Calculated properties

- Ag₂BiAsS₄ [Imma]: r2SCAN heat of formation -0.16 eV atom⁻¹
- Ca₁₀Sb₄O₃ [I4/mmm]: r2SCAN heat of formation -1.83 eV atom⁻¹
- LaScPd₆ [P4/mmm]: r2SCAN heat of formation -0.83 eV atom⁻¹
- Sr₃MgOs₂O₉ [P-3m1]: r2SCAN heat of formation -2.35 eV atom⁻¹
- ScNpMoO₆ [P4₂nm]: r2SCAN+U heat of formation -2.97 eV atom⁻¹
- YScCu₄ [Immm]: r2SCAN heat of formation -0.20 eV atom⁻¹
- Y₂NiPd₃Al₄ [P-4m2]: r2SCAN heat of formation -0.81 eV atom⁻¹
- Na₂ThPuF₈ [I-4m2]: r2SCAN+U heat of formation -3.79 eV atom⁻¹
- Li₂UO₄ [Pnma]: r2SCAN heat of formation -2.92 eV atom⁻¹ [experiment: formation enthalpy = -1967.4 kJ/mol, or -2.913 eV/atom (298.15 K, solution calorimetry)]
- Yb₄Bi₃O₁₂ [P1]: r2SCAN heat of formation -2.36 eV atom⁻¹
- NiNb₂Te₂O₁₀ [P-1]: r2SCAN+U heat of formation -2.04 eV atom⁻¹
- CaV₂O₆·4H₂O [P-1]: r2SCAN heat of formation -1.80 eV atom⁻¹
- Y₂CoSn₂ [C2/m]: r2SCAN heat of formation -0.62 eV atom⁻¹
- CaMg₂Ga₂ [I4/mmm]: r2SCAN heat of formation -0.36 eV atom⁻¹
- BaB₂O₃(OH)₂ [P2/c]: r2SCAN heat of formation -2.38 eV atom⁻¹
- Ba₂CaMnFe₂F₁₄ [C2/c]: r2SCAN+U heat of formation -3.44 eV atom⁻¹